DFT results

When AlNbO4 in P21 is calculated with DFT-r2SCAN, the calculated minimum direct band gap is 3.149 eV.